Computed values

As measured, InP (F-43m) has a bulk modulus of 71.1 GPa (zincblende, ultrasonic). Within PBEsol, indium monophosphide is found to have a bulk modulus of 67 GPa.
AlAsGaSb [R3m, no. 160] was studied in rVV10, where its volume equals 27.4 Å³ per atom.
Ac$_4$CuGe$_2$Hg [R-3m, no. 166] (on the lattice of LiAc4HgGe2) was studied in r²SCAN, where its density of states within about 0.2 eV of the Fermi level equals 0.914 states/eV per atom.
Within PBEsol, In4PAs3 [P-43m] (-0.8% uniaxial strain along [111]) (remark: without LO-TO splitting) is found to have a top optical phonon of 295 cm⁻¹.
Within PBE, AlGaNP [R3m, no. 160] (at 10 GPa) is found to have a volume of 14.7 Å³ per atom.
Within AM05, CoRuTa$_4$ [P4/mmm, no. 123] is found to have a computed band gap of 0.00 eV.
Within PBEsol, Y2TaNbO8 [C2] (-1.5% biaxial strain in the (100) plane) is found to have a longest distance from O to its first shell of neighbours of 1.944 Å and a strain normal to the (100) plane of 1.050 %.
Within HSE06@PBE, BeO$_2$Zn [P3m1, no. 156] is found to have a computed band gap of 3.98 eV.
In2SbAs [P-4m2] was studied in PBEsol, where its shear modulus (Hill average) equals 21.86 GPa, its Young's modulus (Hill average) equals 56.75 GPa, its elastic constant C11 equals 80.30 GPa, its elastic constant C12 equals 23.60 GPa, its elastic constant C13 equals 36.95 GPa and its elastic constant C33 equals 66.47 GPa.
RbFeTe2 [C2/c] (+0.75% biaxial strain in the (100) plane) was studied in PBE, where its longest distance from Rb to its first shell of neighbours equals 3.958 Å and its strain normal to the (100) plane equals -0.915 %.
CuAu-ordered AsGa$_2$P (-1.6% biaxial strain in the (001) plane) was studied in PBE, where its strain normal to the (001) plane equals 1.323 %.
Within PET-OMat-S (machine-learned potential), CoMgO$_2$ [Pmmm, no. 47] (+1% biaxial strain in the (100) plane) is found to have an energy relative to the unstrained cell of 1.849 meV/atom and a mean in-plane stress, positive in tension of 3.035 GPa.
Ba$_2$O$_6$RuTi [P4/mmm, no. 123] (at 4 GPa) was studied in CHGNet 0.3.0 (machine-learned potential), where its volume equals 12.9 Å³ per atom.
Within PET-OMat-S (machine-learned potential), Ni3Sn2Bi2 [C2/m] (-1% biaxial strain in the (010) plane) is found to have an energy relative to the unstrained cell of 1.306 meV/atom and a mean in-plane stress, positive in tension of -1.075 GPa.
Ga6P2AsSb3 [Pm] (-1.6% biaxial strain in the (001) plane) was studied in PBEsol, where its lattice constant a equals 7.009 Å, its lattice constant b equals 4.047 Å, its lattice constant c equals 10.15 Å, its density equals 5.307 g/cm³, its mean distance to the nearest neighbour equals 2.447 Å and its shortest distance from P to its first shell of neighbours equals 2.367 Å.
Within PBEsol, AuO$_6$ScSn$_2$ [Pmm2, no. 25] (at 10 GPa) is found to have a longest distance from Au to its first shell of neighbours of 2.279 Å and a change in volume of -9.963 %.